Simulation summary

Q: What does r2SCAN give for Sc on Hf's site next to Y on Hf's site in HfZrO4 (Pc) (polar orthorhombic phase, Hf and Zr in alternate (001) planes, charge 0) (remark: such values missed their lab check)?
A: The initial-state O 1s core-level shift ΔEB with respect to the perfect crystal for the atom at 1.3 Å from the defect centre is -0.34 eV, the initial-state O 1s core-level shift ΔEB with respect to the perfect crystal for the atom at 1.4 Å from the defect centre is -0.45 eV, the initial-state O 1s core-level shift ΔEB with respect to the perfect crystal for the atom at 2.5 Å from the defect centre is -0.11 eV, the initial-state O 1s core-level shift ΔEB with respect to the perfect crystal for the atom at 2.8 Å from the defect centre is -0.38 eV, the initial-state O 1s core-level shift ΔEB with respect to the perfect crystal for the atom at 2.9 Å from the defect centre is -0.26 eV and the oxygen 1s initial-state core-level shift (CLS) in binding energy with respect to the pristine crystal, for the one atom with the lower value among 2 inequivalent types 3.0 Å from the center of the defect is -0.25 eV.

Task: estimate the r2SCAN result for a defect pair of nitrogen incorporated on the oxygen sublattice and a lithium interstitial defect in monoclinic hafnium oxide (P21/c) (charge state 0, at the O site coordinated by 4 Hf at 2.14–2.25 Å) (remark: such values missed their lab check).
Answer: initial-state O 1s core-level shift ΔEB with respect to the perfect crystal for the atom at 2.2 Å from the defect centre 0.16 eV, initial-state O 1s core-level shift ΔEB with respect to the perfect crystal for the atom at 2.3 Å from the defect centre 0.01 eV, O 1s binding-energy shift from the defect-free crystal in the initial-state approximation (average of 2 atoms 2.6 Å from the defect center, 3rd highest shift of 3 distinct groups at that distance) -0.06 eV, O 1s BE(defective) − BE(pristine), initial state only, single atom, 2nd highest value of 3 kinds of site at 2.6 Å from the defect centre 0.07 eV, initial-state O 1s core-level binding-energy shift relative to the perfect crystal (single atom 2.6 Å from the defect center, highest value among 3 inequivalent sites at that distance) 0.14 eV and initial-state O 1s core-level shift ΔEB with respect to the perfect crystal for the atom at 3.3 Å from the defect centre 0.10 eV

Q: What does r2SCAN give for C on O's site next to Sr on Zr's site in monoclinic ZrO2 (P21/c) (charge +2, on the O site with 3 Zr at 2.05 to 2.16 Å) (remark: such values missed their lab check)?
A: The initial-state O 1s core-level shift ΔEB with respect to the perfect crystal for the atom at 1.7 Å from the defect centre is 2.66 eV, the initial-state O 1s core-level shift ΔEB with respect to the perfect crystal for the atom at 2.3 Å from the defect centre is 0.02 eV, the initial-state O 1s core-level shift ΔEB with respect to the perfect crystal for the atom at 2.4 Å from the defect centre is 0.02 eV, the initial-state O 1s core-level shift ΔEB with respect to the perfect crystal for the atom at 2.7 Å from the defect centre is -0.10 eV, the initial-state O 1s core-level shift ΔEB with respect to the perfect crystal for the atom at 2.9 Å from the defect centre is 0.19 eV and the initial-state O 1s core-level shift ΔEB with respect to the perfect crystal for the atom at 3.0 Å from the defect centre is 0.61 eV.

Task: estimate the r2SCAN result for F on O's site next to Hf on Y's site in cubic Y2O3 (Ia-3) (charge 0, on the Y site with 6 O at 2.25 to 2.33 Å) (remark: such values missed their lab check).
Answer: initial-state O 1s core-level shift ΔEB with respect to the perfect crystal for the atom at 2.4 Å from the defect centre 0.35 eV, oxygen 1s initial-state core-level shift (CLS) in binding energy with respect to the pristine crystal, for the one atom with the lower value among 2 inequivalent types 2.9 Å from the center of the defect -0.25 eV, O 1s BE(defective) − BE(pristine), initial state only, single atom, higher-valued of 2 kinds of site at 2.9 Å from the defect centre 0.43 eV, oxygen 1s initial-state core-level shift (CLS) in binding energy with respect to the pristine crystal, for the one atom with the lower value among 2 inequivalent types 3.1 Å from the center of the defect -0.14 eV, O 1s BE(defective) − BE(pristine), initial state only, single atom, higher-valued of 2 kinds of site at 3.1 Å from the defect centre 0.29 eV and initial-state O 1s core-level shift ΔEB with respect to the perfect crystal for the atom at 3.6 Å from the defect centre 0.41 eV